{"formula": "Ir2LaSbSn(100) slab", "sg": "P4/nmm, tetragonal", "case": "8.8 Å film", "xc": "PBEsol", "density of states within about 0.2 eV of the Fermi level [states/eV per atom]": 0.645}
{"formula": "TiSi2-type Ge2Ti", "xc": "HSE06", "density of states within about 0.2 eV of the Fermi level [states/eV per atom]": 0.263}
{"formula": "BiPSc2(11-20) slab", "sg": "P63/mmc, hexagonal", "case": "9.4 Å film", "xc": "r²SCAN+SOC", "density of states within about 0.2 eV of the Fermi level [states/eV per atom]": 0.576}
{"formula": "AuTa5(100) slab", "sg": "Cmmm, orthorhombic", "case": "3.4 Å film", "xc": "r²SCAN+SOC", "remark": "doubtful", "density of states within about 0.2 eV of the Fermi level [states/eV per atom]": 1.074}
{"formula": "Al4LaNb2(100) slab", "sg": "I4/mmm, tetragonal", "case": "10.5 Å film", "xc": "HSE03", "density of states within about 0.2 eV of the Fermi level [states/eV per atom]": 0.562}
{"formula": "Fe2Ir", "sg": "C2/m", "xc": "LDA", "density of states within about 0.2 eV of the Fermi level [states/eV per atom]": 1.030, "spin polarisation near the Fermi level [%]": -6.08, "largest spin moment on one atom [μB]": 2.633}
{"formula": "Nb4Ru", "sg": "C2/m, monoclinic", "xc": "HSE03+SOC", "density of states within about 0.2 eV of the Fermi level [states/eV per atom]": 0.638}
{"formula": "AuInSn2(11-20) slab", "sg": "R3m, rhombohedral", "case": "8.7 Å film", "xc": "rMS-RPBEl", "remark": "doubtful", "density of states within about 0.2 eV of the Fermi level [states/eV per atom]": 0.396}
{"formula": "SmTl(110) slab", "sg": "Pm-3m, cubic", "case": "5.5 Å film", "xc": "r2SCAN", "remark": "doubtful: the cells may be in different spin or electronic states, so their differences needn't come from the stated change", "density of states within about 0.2 eV of the Fermi level [states/eV per atom]": 1.774, "spin polarisation near the Fermi level [%]": 73.38}
{"formula": "WRu3Si2", "sg": "P4/mmm", "xc": "rev-vdW-DF2", "density of states within about 0.2 eV of the Fermi level [states/eV per atom]": 0.370}
{"formula": "Ag4AlAu(010) slab", "sg": "Cmmm, orthorhombic", "case": "18.8 Å film", "xc": "r²SCAN+SOC", "density of states within about 0.2 eV of the Fermi level [states/eV per atom]": 0.310}
{"formula": "Ag7Cu2", "sg": "P-1, triclinic", "xc": "HSE06", "density of states within about 0.2 eV of the Fermi level [states/eV per atom]": 0.213}
{"formula": "Zr10Ga6N", "sg": "P-31m", "case": "(10-11) surface, 8.7 Å film", "xc": "PBEsol", "density of states within about 0.2 eV of the Fermi level [states/eV per atom]": 0.979}
{"formula": "Ni3TiZn2(10-10) slab", "sg": "P-3m1, trigonal", "case": "10.6 Å film", "xc": "BEEF-vdW", "density of states within about 0.2 eV of the Fermi level [states/eV per atom]": 0.729}
{"formula": "HfNbTa(11-20) slab", "sg": "P3m1, trigonal", "case": "4.7 Å film", "xc": "HSE06", "density of states within about 0.2 eV of the Fermi level [states/eV per atom]": 0.930}
{"formula": "CrIr5(110) slab", "sg": "P4/mmm, tetragonal", "case": "3.8 Å film", "xc": "PBEsol", "density of states within about 0.2 eV of the Fermi level [states/eV per atom]": 1.826}